crystal	functional	remark	result
a-Ge₁₁In₁₂Sb₁₁Se₆₆	r2SCAN+rVV10	a learned potential made the glass	mass per unit volume 4.874 g/cc; elastic modulus (E) 20.0 GPa; mean coordination number (MCN) 2.87; average bond distance 2.558 Å; per-atom formation energy -0.282 eV atom⁻¹
a-Sn₀.₅₄Ge₀.₂₆W₀.₂O₂.₂	r2SCAN+rVV10	a learned potential made the glass	mass per unit volume 5.894 g/cc; elastic modulus (E) 80.6 GPa; average cation coordination number 5.31; average bond distance 1.959 Å; per-atom formation energy -1.80 eV atom⁻¹